Calculated properties

Zn3W2O9 (P21/m) / a learned potential, harmonic, on a structure that the potential relaxed and DFT didn't / minimum optical mode frequency at Γ from a machine-learning force field (MLFF, imaginary modes negative): 59 cm-1 / ω_max(Γ) (MLIP, no LO-TO splitting): 1017 cm-1 / lowest phonon frequency at cell-doubling wavevectors from a machine-learning potential (negative if imaginary): 18 cm-1 / wavenumber of the largest imaginary mode from a machine-learned force field (written as negative, 0 if absent): 0 cm-1 / phonon ω_max (MLIP): 1036 cm-1 / mean phonon frequency ⟨ω⟩ (MLIP): 359 cm-1
Pd5AuTe (P4/mmm), (1 1 3) surface / r²SCAN / specific surface energy: 1.14 J/m²
Sb4SeS2 (R-3m) / optB88-vdW / average volume per atom: 27.6 Å3/atom
BaSr2I6 (C2/c) / r²SCAN / magnetic moment per atom: 0.00 μ_B/atom